Simulation summary

NbYS4 (C2/c)
functional: MACE-MPA-0 (machine-learned potential)
energy of formation: -1.26 eV/atom